First-principles data

the gas-phase reaction Ir(CO)3(NO) → Ir(CO)2(NO) + CO; r2SCAN-D4//PBE0-D3(BJ) (remark: not checked against measurements); BDE at 298 K: 147.3 kJ mol⁻¹
gas-phase reaction GaH3(NHMe2) → GaH3 + HNMe2; CCSD(T)//PBE0-D3(BJ); BDE at 298 K: 109.3 kJ mol⁻¹
the gas-phase reaction SiMe3(tBu) → SiMe3 + tBu; r2SCAN-D4//PBE0-D3(BJ); BDE at 298 K: 303.7 kJ mol⁻¹
the gas-phase reaction SnCl4 → SnCl3 + Cl; CCSD(T)//PBE0-D3(BJ); BDE at 298 K: 346.0 kJ mol⁻¹
the gas-phase reaction Te(OSiMe3)2 → Te(OSiMe3) + OSiMe3; ωB97M(2)//PBE0-D3(BJ) (remark: not checked against measurements); BDE at 298 K: 302.1 kJ mol⁻¹
the gas-phase reaction SiH3(OEt) → SiH3 + OEt; r2SCAN-D4//PBE0-D3(BJ) (remark: not checked against measurements); BDE at 298 K: 423.4 kJ mol⁻¹
gas-phase reaction SeMe(tBu) → SeMe + tBu; r2SCAN-D4//PBE0-D3(BJ); BDE at 298 K: 218.5 kJ mol⁻¹
gas-phase reaction NbCl4(NiPr2) → NbCl4 + NiPr2; r2SCAN-D4//PBE0-D3(BJ) (remark: not checked against measurements); BDE at 298 K: 239.8 kJ mol⁻¹
gas-phase reaction ZrCp(OEt)3 → ZrCp(OEt)2 + OEt; ωB97M-V//PBE0-D3(BJ) (remark: not checked against measurements); BDE at 298 K: 441.0 kJ mol⁻¹; reaction Gibbs free energy at 298 K and 1 bar: 383 kJ mol⁻¹; reaction Gibbs free energy at 500 K and 1 bar: 340 kJ mol⁻¹; reaction Gibbs free energy at 700 K and 1 bar: 298 kJ mol⁻¹
the gas-phase reaction SiH3(NMe2) → SiH3 + NMe2; ωB97M-V//PBE0-D3(BJ) (remark: not checked against measurements); BDE at 298 K: 377.5 kJ mol⁻¹; reaction Gibbs free energy at 298 K and 1 bar: 327 kJ mol⁻¹; reaction Gibbs free energy at 500 K and 1 bar: 293 kJ mol⁻¹; reaction Gibbs free energy at 700 K and 1 bar: 259 kJ mol⁻¹
the gas-phase reaction BiMe2(NEtMe) → BiMe2 + NEtMe; ωB97M(2)//PBE0-D3(BJ) (remark: not checked against measurements); BDE at 298 K: 186.2 kJ mol⁻¹
gas-phase reaction LaCp2(NiPr2) → LaCp2 + NiPr2; ωB97M-V//PBE0-D3(BJ) (remark: not checked against measurements); BDE at 298 K: 363.0 kJ mol⁻¹; reaction Gibbs free energy at 298 K and 1 bar: 306 kJ mol⁻¹; reaction Gibbs free energy at 500 K and 1 bar: 265 kJ mol⁻¹; reaction Gibbs free energy at 700 K and 1 bar: 224 kJ mol⁻¹
the gas-phase reaction BMe2(NH2) → BMe(NH2) + Me; PBE0-D3(BJ) (remark: not checked against measurements); BDE at 298 K: 422.2 kJ mol⁻¹; reaction entropy at 298 K and 1 bar: 166 J/(mol K)
gas-phase reaction LaCl2 → LaCl + Cl; ωB97M(2)//PBE0-D3(BJ) (remark: not checked against measurements; a ground state's spin is unsure); BDE at 298 K: 502.0 kJ mol⁻¹
gas-phase reaction InF(OH)2 → In(OH)2 + F; r2SCAN-D4//PBE0-D3(BJ) (remark: not checked against measurements); BDE at 298 K: 437.6 kJ mol⁻¹
the gas-phase reaction Sn(vinyl)Cl3 → SnCl3 + vinyl; CCSD(T)//PBE0-D3(BJ) (remark: not checked against measurements); BDE at 298 K: 314.3 kJ mol⁻¹
the gas-phase reaction Ni(CO)3(OH2) → Ni(CO)2(OH2) + CO; r2SCAN-D4//PBE0-D3(BJ) (remark: this method missed its lab check); BDE at 298 K: 133.5 kJ mol⁻¹
gas-phase reaction In(nPr)Cl2 → InCl2 + nPr; r2SCAN-D4//PBE0-D3(BJ) (remark: not checked against measurements); BDE at 298 K: 223.7 kJ mol⁻¹
the gas-phase reaction Si(NMe2)2(OH)2 → Si(NMe2)(OH)2 + NMe2; CCSD(T)//PBE0-D3(BJ) (remark: not checked against measurements); BDE at 298 K: 423.5 kJ mol⁻¹
the gas-phase reaction IrCp(CO)(PF3) → IrCp(CO) + PF3; PBE0-D3(BJ) (remark: not checked against measurements; a ground state's spin is unsure); BDE at 298 K: 291.6 kJ mol⁻¹; reaction entropy at 298 K and 1 bar: 188 J/(mol K)
gas-phase reaction NbF4(NHtBu) → NbF4 + NHtBu; ωB97M(2)//PBE0-D3(BJ) (remark: not checked against measurements); BDE at 298 K: 333.1 kJ mol⁻¹
gas-phase reaction AsCl2(NMe2) → AsCl2 + NMe2; ωB97M(2)//PBE0-D3(BJ) (remark: not checked against measurements); BDE at 298 K: 262.4 kJ mol⁻¹
gas-phase reaction TaF4(NH2) → TaF4 + NH2; r2SCAN-D4//PBE0-D3(BJ) (remark: not checked against measurements); BDE at 298 K: 398.7 kJ mol⁻¹
gas-phase reaction FeF → Fe + F; r2SCAN-D4//PBE0-D3(BJ) (remark: a ground state's spin is unsure); BDE at 298 K: 491.5 kJ mol⁻¹
gas-phase reaction P(iPr)Cl2 → PCl2 + iPr; ωB97M(2)//PBE0-D3(BJ); BDE at 298 K: 287.2 kJ mol⁻¹
the gas-phase reaction Cr(CO)5(PEt3) → Cr(CO)4(PEt3) + CO; ωB97M(2)//PBE0-D3(BJ) (remark: this method missed its lab check); BDE at 298 K: 195.4 kJ mol⁻¹
gas-phase reaction Ga(NH2)2(NMe2) → Ga(NH2)(NMe2) + NH2; ωB97M-V//PBE0-D3(BJ) (remark: not checked against measurements); BDE at 298 K: 374.1 kJ mol⁻¹; reaction Gibbs free energy at 298 K and 1 bar: 325 kJ mol⁻¹; reaction Gibbs free energy at 500 K and 1 bar: 292 kJ mol⁻¹; reaction Gibbs free energy at 700 K and 1 bar: 259 kJ mol⁻¹
gas-phase reaction Sn(nPr)Cl3 → SnCl3 + nPr; CCSD(T)//PBE0-D3(BJ); BDE at 298 K: 284.5 kJ mol⁻¹
gas-phase reaction SeCl(NEtMe) → SeCl + NEtMe; PBE0-D3(BJ) (remark: not checked against measurements); BDE at 298 K: 224.0 kJ mol⁻¹; reaction entropy at 298 K and 1 bar: 171 J/(mol K)
the gas-phase reaction Ag(iPr-fmd) → Ag + iPr-fmd, iPr-fmd: N,N'-diisopropylformamidinato; CCSD(T)//PBE0-D3(BJ) (remark: not checked against measurements); BDE at 298 K: 209.6 kJ mol⁻¹
gas-phase reaction GeCl3(OiPr) → GeCl2(OiPr) + Cl; PBE0-D3(BJ); BDE at 298 K: 371.2 kJ mol⁻¹; reaction entropy at 298 K and 1 bar: 147 J/(mol K)
gas-phase reaction BiCl2(OSiMe3) → BiCl2 + OSiMe3; ωB97M-V//PBE0-D3(BJ) (remark: not checked against measurements); BDE at 298 K: 319.3 kJ mol⁻¹; reaction Gibbs free energy at 298 K and 1 bar: 264 kJ mol⁻¹; reaction Gibbs free energy at 500 K and 1 bar: 225 kJ mol⁻¹; reaction Gibbs free energy at 700 K and 1 bar: 185 kJ mol⁻¹